{"compound": "amorphous In-Zn oxide (In:Zn = 1:2)", "system": "Zn atom (bonded to 4 O; 3.96 Å from the defect) at an O vacancy (charge 0; the missing O was bonded to 2 In and 1 Zn; nearest metals Zn at 1.6 Å, In at 1.7 Å, In at 1.8 Å, In at 3.3 Å and Zn at 3.6 Å)", "method": "HSE06 on r2SCAN geometries", "remark": "such values missed their lab check; a learned potential made the glass", "quadrupole coupling C_Q of ⁶⁷Zn [MHz]": 33.7}